DFT results

bare Cu(111) slab, inhibitor layer of FC6H4NH2 (bound by FC6H4NH2 → C6H5NF* + ½ H2), A = 1.48 nm² per cell by rev-vdW-DF2//r2SCAN+rVV10 (remark: r2SCAN+rVV10 missed its lab check on layers' densities and losses; the full layer is unfavourable at 200 °C and 100 Pa) → saturation coverage (until sites run out or further molecules gain over 0.5 eV less than the first) 5.4 molecules per nm²
Mo(110)-(2×1)-O (0.5 ML, threefold hollow sites), inhibitor layer of butanethiol (bound by BuSH → C4H9S* + ½ H2), A = 1.82 nm² per cell by r2SCAN+rVV10 (remark: this method missed its lab check on layers' densities and losses) → saturation coverage (until sites run out or further molecules gain over 1.3 eV less than the first) 5.0 molecules per nm²
amorphous Al2O3 with 7.2 OH per nm², inhibitor layer of dichlorodimethylsilane (bound by SiMe2Cl2 + H* → SiC2H6Cl* + HCl), 1.11 nm² cell by optB88-vdW//r2SCAN+rVV10 (remark: r2SCAN+rVV10 missed its lab check on layers' densities and losses; one patch of a glass that a learned potential made; the slab has a lower form) → saturation coverage (until sites run out or further molecules gain over 1.0 eV less than the first) 3.6 molecules per nm²
a-Si<sub>3</sub>N<sub>4</sub> with 4.3 F/nm² and 4.3 NH/nm², inhibitor layer of (dimethylamino)trimethylsilane (bound by SiMe3(NMe2) → SiC3H9* + C2H6N*, opening a bond of the surface), A = 1.16 nm² per cell by HSE06-D3(BJ)//r2SCAN+rVV10 (remark: r2SCAN+rVV10 missed its lab check on layers' densities and losses; another form might fill its gaps; one patch of a glass that a learned potential made; the slab has a lower form; this layer may not form) → saturation coverage (until sites run out or further molecules gain over 0.6 eV less than the first) 0.9 molecules per nm²